{"formula": "TiPt3Si4", "sg": "Pm", "case": "at 6 GPa", "xc": "LAK", "density of states within about 0.2 eV of the Fermi energy [states/eV per atom]": 0.485}
{"formula": "2H-SnS2", "sg": "P-3m1", "case": "-2.4% biaxial strain in the (0001) plane", "xc": "PBE+D3(BJ)", "strain energy E_s [meV atom⁻¹]": 12.87, "average of the two in-plane principal stresses (tension taken as positive) [GPa]": -3.916}
{"formula": "CuIn", "sg": "R3̄m", "xc": "DFT-PBE", "density of states within about 0.2 eV of the Fermi energy [states/eV per atom]": 0.374, "average Fermi velocity [10⁵ m/s]": 11.87, "relative energy vs. the P3m1 polymorph [meV atom⁻¹]": -43.58}
{"formula": "CdS", "sg": "F4̄3m", "case": "in the CdSe lattice", "expt.": "unstrained CdS (sphalerite, F-43m): band gap 2.42 eV (298 K)", "xc": "DFT-r2SCAN", "theoretical minimum direct band gap [eV]": 1.221}
{"formula": "GeSi₅N₈", "sg": "I4̄", "xc": "DFT-r2SCAN", "remark": "doubtful: it includes the strain energy of another functional's geometry", "formation energy per atom [eV atom⁻¹]": -1.00}
{"formula": "Y₂MnCoPb₂", "sg": "P4̄m2", "xc": "DFT-r2SCAN", "total magnetic moment per atom [μ_B/atom]": 0.85}
{"formula": "MoSeTe", "sg": "R3m", "case": "+1.2% biaxial strain in the (0001) plane", "xc": "PBE+D3(BJ)", "out-of-plane strain normal to (0001) [%]": -0.784}
{"formula": "BaCd₂CSe", "sg": "P3m1", "xc": "DFT-r2SCAN", "remark": "doubtful: it includes the strain energy of another functional's geometry", "formation energy per atom [eV atom⁻¹]": -0.18}
{"formula": "LuRh₂As₂", "sg": "P4/nmm", "xc": "MACE-MPA-0 (machine-learned potential)", "remark": "doubtful: it relaxed to a cell whose proportions differ from the given one's by over 8%", "Hill shear modulus [GPa]": 14.54, "VRH-averaged elastic modulus E [GPa]": 41.96, "second-order elastic constant C11 [GPa]": 136.7, "second-order elastic constant C12 [GPa]": 124.7, "second-order elastic constant C13 [GPa]": 111.8, "second-order elastic constant C33 [GPa]": 133.3}
{"formula": "Pt₃NiSi₄", "sg": "Cmc2₁", "case": "(001) biaxial strain, ε_∥ = -3%, ε_⊥ = 0", "xc": "DFT-PBE", "density of states within about 0.4 eV of the Fermi energy [states/eV per atom]": 0.243}
{"formula": "AlB₂", "sg": "P6/mmm", "case": "(101̄0) biaxial strain, ε_∥ = +2.25%, ε_⊥ = 0", "xc": "DFT-PBEsol", "remark": "doubtful", "density of states within about 0.2 eV of the Fermi energy [states/eV per atom]": 0.130}
{"formula": "YO", "sg": "F4̄3m", "case": "(110) in-plane biaxial strain of +1%", "xc": "CHGNet 0.3.0 (machine-learned potential)", "cell volume per atom [Å^3/atom]": 18.2}
{"formula": "ZnSiN₂", "sg": "P3m1", "xc": "DFT-PBEsol", "effective mass of electrons [m₀]": 0.23}
{"formula": "Mo₂RhPt", "sg": "Pmm2", "case": "(100) in-plane biaxial strain of -0.8%", "xc": "RPBE", "density of states within about 0.2 eV of the Fermi energy [states/eV per atom]": 0.836}
{"formula": "TaN", "sg": "P6₃/mmc", "xc": "r²SCAN+rVV10", "remark": "doubtful", "average Fermi velocity [10⁵ m/s]": 5.047}
{"formula": "MnCoSb₆", "sg": "C2/m", "xc": "PET-OMat-S (machine-learned potential)", "remark": "without LO-TO splitting", "maximum zone-center phonon frequency (no LO-TO splitting) [cm-1]": 259}